Task: estimate the r2SCAN result for Y4Ni3Sn (Pmm2).
Answer: yttrium 4d occupation number per atom 2.1, Y 4d-band center vs. E_F (occupied states) -1.89 eV, nickel 3d occupation number per atom 8.9, Ni 3d-band center vs. E_F (occupied states) -1.80 eV, tin 5s occupation number per atom 1.3 and Sn 5s-band center vs. E_F (occupied states) -7.82 eV

Task: estimate the r2SCAN result for Al6NiFe5 (Cmmm).
Answer: worst-axis resistivity scaling figure of merit ρ_0 × λ 23.6 ×10⁻¹⁶ Ω m² and current spin polarisation P -15 %

Task: estimate the r2SCAN+rVV10 result for GeSe (germanium(II) selenide) (Cmcm).
Answer: E_above_hull 79 meV/atom, cohesive energy (E_coh) 3.54 eV per atom and calculated density 5.54 g/cc
In the lab, GeSe (Pnma) shows a cohesive energy of 642 kJ/mol (heats of formation) and a density of 5.6 g/cm³.

Q: What does r2SCAN+rVV10 give for C12H10BiBr3N2 (P-1)?
A: The m_h* at 15° from [10−1] is 2.6 mₑ, the m_h* at 19° from [101] is 3.8 mₑ and the hole effective mass at 12° from the b axis is 9.2 mₑ.